Computed values

Ba2Pd2Zn15 intermetallic (R-3m) by r2SCAN → unscreened free-electron (Drude) plasma energy 3.73 eV, smallest eigenvalue of the unscreened plasma frequency tensor 3.05 eV, lowest volume plasmon energy E_p 11.63 eV, plasmonic quality factor −ε_1/ε_2 at 633 nm 0.57, α_s (opaque sample) 28 %, VLT (10 nm film) 21 %
HfInH (hafnium indium hydride) (P-6m2) by r2SCAN → unscreened free-electron (Drude) plasma energy 5.01 eV, smallest eigenvalue of the unscreened plasma frequency tensor 4.39 eV, lowest volume plasmon energy E_p 14.75 eV, interband threshold energy E_ib 0.38 eV, α_s (opaque sample) 50 %, VLT (10 nm film) 29 %